Crystal; Theory; Valence offset (film less substrate) [eV]; Conduction offset (film less substrate) [eV]
film of NaBiO3 (0001) on Ge (100); r2SCAN+rVV10 with HSE06 band edges; -3.34; -1.37